Simulation summary

AlRu (Pm$\bar{3}$m), antisite mixing between the sublattices, long-range order parameter 0.51, where 1 is ordered and 0 random, begun with parallel moments | PBEsol (remark: relaxed without spin) | shortest Al–Al distance 2.50 Å | minimum interatomic distance r$_{min}$ for Al-Ru pairs 2.40 Å | shortest Ru–Ru distance 2.40 Å